Q: What does PBE+D4 give for a (010)-oriented ordered Ga0.6Al0.4P surface (space group No. 8) (3.8-Å-thick slab)?
A: The electron affinity is 3.78 eV.

Task: estimate the PBE+D3(BJ) result for a sheet of ScSbSeTe2 (space group R3m) (1 layer) (remark: doubtful).
Answer: electron affinity 4.84 eV

Q: What does PBE+D3(BJ) give for the (11-20) surface of Al2PAs (space group R3m) (6.0 Å film)?
A: The electron affinity is 5.21 eV.

Task: estimate the PBE0@PBE result for the (110) surface of MgO (space group Fm-3m) (12.0 Å film).
Answer: electron affinity 2.01 eV
As measured, MgO (Fm-3m) has an electron affinity of 1 eV.